Calculated properties

We ran rev-vdW-DF2 on HCO* dissociation to CO* + H* at the (10-15) surface of ruthenium (remark: not checked against measurements) and found that its reaction energy (each species adsorbed separately) is -0.70 eV.
When the reaction Si-F + H2O → Si-OH + HF of one molecule with one Si-F bond in fluorosilicate glass (SiOF) with 7% F (modelled as Si36F8O68) (mean over 3 typical bonds) is calculated with PBE0-D3(BJ) on r2SCAN+rVV10 geometries (remark: the same calculation in r2SCAN+rVV10 missed its lab check on reaction energies; the glass is a bond-switching model), the reaction energy (from the free gas and the empty glass, with the by-product removed to the gas, negative if favourable) is 0.28 eV.